Computed values

Crystal & Case & Theory & Remark & Result \\
\hline
N on O's site in amorphous InGaZnO4 of low density (5.24 g/cm³) & at an O site originally bonded to Ga at 1.81 Å, Ga at 1.86 Å, Zn at 2.00 Å & HSE06 (relaxed in HSE06) & a learned potential made the glass; not checked against measurements, and a related check on crystals missed; one site in one model; includes a lasting rearrangement of the glass & defect correlation energy U_eff 1.38 eV \\
a-In-Ga-Zn-O (In:Ga:Zn = 2:3:1) containing an O_i defect & peroxide site, distances for charge 0: r(In–O_a) = 2.10, 2.13 Å, r(Ga–O_b) = 1.91 Å, r(In–O_b) = 2.33 Å & DFT-r2SCAN & a learned potential made the glass; not checked against measurements, and a related check on crystals missed; a single hole may be bound too weakly; one site in one model; a lower form of another sort isn't counted & defect correlation energy U_eff -0.34 eV \\
nitrogen incorporated in place of oxygen in an amorphous oxide of In, Ga and Zn in the atomic ratio 2:1:3 & on O site, pre-defect bond distances to Ga/Zn/Zn = 1.78/1.88/1.97 Å & HSE06 (relaxed in HSE06) & a learned potential made the glass; not checked against measurements, and a related check on crystals missed; one site in one model & defect correlation energy U_eff 0.31 eV \\
N on O's site in amorphous Ga2O3 & at an O site originally bonded to Ga at 1.84 Å, Ga at 1.84 Å, Ga at 1.91 Å & HSE06 (relaxed in HSE06) & a learned potential made the glass; not checked against measurements, and a related check on crystals missed; one site in one model; may include the glass's own relaxation & defect correlation energy U_eff 0.81 eV \\
interface model 3 of SiO2 on Si(001) & Si dangling bond (backed by three Si, a centre of the Pb family) near the interface, at a depth of 0.9 Å in the Si from interface 1 & DFT-HSE06 & one site in one model; this method failed its lab check & effective correlation energy U for defect charge q = 0 0.86 eV \\
interstitial C near the interface of SiO2 on the polar faces of 4H-SiC & 2.4 Å into the 4H-SiC from interface 2, the C face, (000-1), of 4H-SiC against SiO2, bonded to 2 C at charge +2, bonded to 2 C + 2 Si at charge -2 & TASK & one site in one model; the same calculation in HSE06 missed its lab check & effective correlation energy U for defect charge q = +1 0.23 eV; effective correlation energy U for defect charge q = 0 1.32 eV; effective correlation energy U for defect charge q = -1 0.49 eV \\
a-In-Ga-Zn-O (In:Ga:Zn = 3:1:2) containing an O_i defect & site of a peroxide dumbbell at defect charge 0, one O lying 2.16 Å from Zn and 2.21 and 2.40 Å from two In, its partner 2.12 and 2.25 Å from two In & DD-PBE0 & a learned potential made the glass; not checked against measurements, and a related check on crystals missed; a single hole may be bound too weakly; one site in one model; includes a lasting rearrangement of the glass & defect correlation energy U_eff -0.80 eV \\
interstitial O2 in a-InGaZnO with In:Ga:Zn = 10:1:1 & mean across sites adjacent to voids & HISS & a learned potential made the glass; not checked against measurements, and a related check on crystals missed & defect correlation energy U_eff 0.16 eV \\
interstitial oxygen in amorphous gallium zinc oxide (Ga:Zn = 1:2) & at a site where it rests at charge 0 as a peroxide ion, with O bonded to Zn at 1.97 Å, Ga at 2.21 Å, Zn at 2.24 Å, and O bonded to Zn at 1.93 Å, Zn at 2.00 Å & HISS & a learned potential made the glass; not checked against measurements, and a related check on crystals missed; a single hole may be bound too weakly; one site in one model; includes a lasting rearrangement of the glass & defect correlation energy U_eff -0.75 eV \\
interstitial H near the interface of HfO2/SiO2 on Si(001) & upper (001) Si/SiO2 face, interface 1, 0.2 Å into Si, bonded to 2 Si (charge +1) or 1 Si (charge -1) & TASK & one site in one model; the same calculation in HSE06 missed its lab check & effective correlation energy U for defect charge q = 0 -0.02 eV \\
interstitial oxygen in amorphous indium zinc oxide (In:Zn = 2:1) & peroxide site, distances for charge 0: r(In–O_a) = 2.11, 2.23 Å, r(Zn–O_b) = 1.97 Å, r(In–O_b) = 2.20 Å & DFT-HSE06 & a learned potential made the glass; not checked against measurements, and a related check on crystals missed; a single hole may be bound too weakly; one site in one model & defect correlation energy U_eff -0.76 eV \\
H atom in an interstitial position near the boundary between orthorhombic Hf0.5Zr0.5O2(100) and amorphous SiO2 & 4.1 Å into the orthorhombic Hf0.5Zr0.5O2 from interface 1, bonded to 1 O at charge +1, bonded to 1 Hf + 1 Zr at charge -1 & TASK & one site in one model; the H stays a proton, with its electrons on the stack's own atoms; the same calculation in HSE06 missed its lab check & effective correlation energy U for defect charge q = 0 -2.88 eV \\
interstitial O2 in amorphous In-Ga-O (In:Ga = 3:1) & in the configuration beside a void that for defect charge 0 is triplet-state O2, one oxygen atom having a 2.64 Å bond to indium and the other no bond to a metal & DFT-r2SCAN & a learned potential made the glass; not checked against measurements, and a related check on crystals missed; one site in one model & defect correlation energy U_eff 0.18 eV \\
interstitial O2 in a-InGaZnO with In:Ga:Zn = 1:3:6 & site next to a void, relaxing at q = 0 to triplet O2 with no O–metal bonds & DD-PBE0 & a learned potential made the glass; not checked against measurements, and a related check on crystals missed; one site in one model & defect correlation energy U_eff -0.39 eV \\
interstitial O2 in a-InGaZnO with In:Ga:Zn = 1:3:2 & site next to a void, relaxing at q = 0 to triplet O2 with no O–metal bonds & DFT-r2SCAN & a learned potential made the glass; not checked against measurements, and a related check on crystals missed; one site in one model & defect correlation energy U_eff 0.25 eV \\
interstitial O2 in a-InGaZnO with In:Ga:Zn = 1:1:2 & at a site beside a void where it rests at charge 0 as a triplet O2 molecule, with O bonded to no metal, and O bonded to Zn at 2.36 Å, Zn at 2.44 Å & HSE06 (relaxed in HSE06) & a learned potential made the glass; not checked against measurements, and a related check on crystals missed; one site in one model & defect correlation energy U_eff -0.09 eV \\
an O vacancy near the interface of amorphous Al2O3 on amorphous SiO2 & 0.5 Å into the amorphous SiO2 from interface 1, at a site bonded to 1 Al + 1 Si & DFT-r2SCAN & one site in one model; the same calculation in HSE06 missed its lab check & effective correlation energy U for defect charge q = +1 -0.93 eV \\
Si dangling bond (backed by two N and one O) near the interface of SiO2 on Si3N4 & 0.7 Å deep in a-Si3N4, measured from interface 2 & HISS & one site in one model; its depth differs with its charge; the same calculation in HSE06 missed its lab check & effective correlation energy U for defect charge q = 0 0.63 eV \\
oxygen vacancy near the Al2O3/Al0.25Ga0.75N(0001) interface & Al0.25Ga0.75N(0001)/a-Al2O3, Ga face, interface 1, 2.7 Å into a-Al2O3, site coordinated by 4 Al & DFT-r2SCAN & one site in one model; includes a wider rearrangement of the stack; not converged with the cell's size; a lower structure may be missing; the same calculation in HSE06 missed its lab check & effective correlation energy U for defect charge q = +1 -1.46 eV \\
interstitial O in amorphous In-Ga oxide (In:Ga = 1:5) & at a site where it rests at charge 0 as a peroxide ion, with O bonded to Ga at 1.91 Å, Ga at 2.07 Å, and O bonded to Ga at 1.98 Å, Ga at 2.29 Å & DFT-r2SCAN & a learned potential made the glass; not checked against measurements, and a related check on crystals missed; a single hole may be bound too weakly; one site in one model & defect correlation energy U_eff -0.31 eV \\
nitrogen incorporated in place of oxygen in an amorphous oxide of In, Ga and Zn in the atomic ratio 2:2:1 & on O site, pre-defect bond distances to Ga/In/In = 1.86/2.09/2.23 Å & DFT-HSE06 & a learned potential made the glass; not checked against measurements, and a related check on crystals missed; a single hole may be bound too weakly; one site in one model; includes a lasting rearrangement of the glass & defect correlation energy U_eff 0.34 eV \\
H_i near the a-HfO2/a-InGa3Zn2O8 interface & d = 3.3 Å from interface 2 into a-InGa3Zn2O8, bonding: 1 O (q = +1), 1 O (q = -1) & TASK & one site in one model; includes a wider rearrangement of the stack; the H stays a proton, with its electrons on the stack's own atoms; not converged with the cell's size; a charge may be bound only by the small cell; its depth differs with its charge; the same calculation in HSE06 missed its lab check & effective correlation energy U for defect charge q = 0 -1.73 eV \\
an N vacancy near the interface of Si3N4 on the polar faces of Al0.25Ga0.75N & 3.4 Å into the amorphous Si3N4 from interface 1, the metal face, (0001), of Al0.25Ga0.75N against Si3N4, at a site bonded to 3 Si & DFT-r2SCAN & one site in one model; includes a wider rearrangement of the stack; the same calculation in HSE06 missed its lab check & effective correlation energy U for defect charge q = 0 0.20 eV \\
vacant O site near the boundary between non-crystalline HfO2 and non-crystalline InGaZn4O7 & d = 4.0 Å from interface 1 into a-InGaZn4O7, first shell 1 In / 3 Zn & HISS & one site in one model; a nearby site is lower; a lower state of another sort isn't counted; not converged with the cell's size; a lower structure may be missing; the same calculation in HSE06 missed its lab check & effective correlation energy U for defect charge q = +1 -0.82 eV \\